Simulation summary

crystal & symmetry & method & density [g cm⁻³] & E_coh [eV/atom] & electronic DOS g(E_F) [per eV per atom] \\
\hline
BaGa2La2Si3 & R-3m & r2SCAN+rVV10 & 5.21 & 4.59 & 0.341 \\